| Crystal | Space group | Functional | Elastic constant C33 [GPa] | Elastic constant C44 [GPa] | Poisson's ratio (Hill average) | Longitudinal speed of sound in a polycrystal [km/s] | Transverse speed of sound in a polycrystal [km/s] | Elastic Debye temperature [K] |
|---|---|---|---|---|---|---|---|---|
| tetragonal BaNi3Si | P4/nmm | r2SCAN meta-GGA | 152.8 | 47.77 | 0.337 | 4.536 | 2.248 | 292.0 |
| tetragonal Ta6WPd | I4/mmm | DFT (PBEsol) | 297.4 | 108.1 | 0.330 | 4.524 | 2.281 | 296.2 |